Calculated properties

Within GGA-PBEsol, Al4BP5 [R3m, rhombohedral] (remark: without LO-TO splitting) is found to have a highest zone-center phonon frequency of 704 cm⁻¹.

Within MACE-MPA-0 (machine-learned potential), Zr4PtCu [I422] (remark: without LO-TO splitting) is found to have a highest zone-center phonon frequency of 204 cm⁻¹.

Within GGA-PBEsol, NbAsS [Immm] (+3% uniaxial strain along [001], other dimensions held) (remark: without LO-TO splitting) is found to have a highest zone-center phonon frequency of 306 cm⁻¹.

Within PET-OMAD-S (machine-learned potential), TiMo2Si2C5 [R3m, rhombohedral] ((0001) biaxial strain, ε = +2%) (remark: without LO-TO splitting) is found to have a highest zone-center phonon frequency of 778 cm⁻¹.